| Crystal | Space group | System | Theory | K0 [GPa] | experiment |
|---|---|---|---|---|---|
| Be4SiB4 | No. 9 | - | PBE | 172 | - |
| HgTlSi5As3 | R3m | - | r2SCAN+rVV10 | 28 | - |
| Ru7Ti2Sc2As6 | No. 69 | - | r2SCAN | 193 | - |
| 27R-SiC | R3m | - | r2SCAN | 228 | SiC (cubic, F-43m): bulk modulus 225 GPa |
| Gd2Li2KAs3 | No. 166 | - | r2SCAN | 43 | - |
| PtSe | No. 131 | - | r2SCAN+rVV10 | 123 | - |
| arsenopyrite-type FeAsSe | - | - | r2SCAN | 136 | - |
| TlSe-type thallium indium selenide | - | - | r2SCAN+rVV10 | 32 | - |
| AlRbSi | No. 12 | - | r2SCAN+rVV10 | 21 | - |
| NiGdC2 | No. 38 | - | r2SCAN | 162 | - |
| Cu2Y | No. 191 | - | PBE | 81 | - |
| NpTeSe | No. 71 | - | r2SCAN+rVV10 | 55 | - |
| Al3RhNi2Zr3 | No. 189 | - | r2SCAN | 151 | - |
| VTa2Ti2C5 | No. 139 | - | r2SCAN | 298 | - |
| Al4NiY2Si2 | No. 139 | - | r2SCAN | 101 | - |
| Re2WScB2 | No. 189 | without spin polarization | r2SCAN | 286 | - |
| Sn2Cu2Th | No. 129 | - | r2SCAN | 102 | - |
| BiAgK | No. 187 | - | r2SCAN | 28 | - |
| zirconium cobalt trihydride (ZrCoH3) | No. 63 | without spin polarization | PBE | 156 | - |
| Zn5RuSc2 | No. 224 | - | r2SCAN | 110 | - |
| Zn4KSb3 | No. 123 | - | r2SCAN+rVV10 | 32 | - |
| Be4BaO5 | No. 35 | - | r2SCAN | 122 | - |
| C16 RhZr2 | - | - | r2SCAN | 121 | - |
| Hf3GeO8 | No. 121 | - | r2SCAN | 229 | - |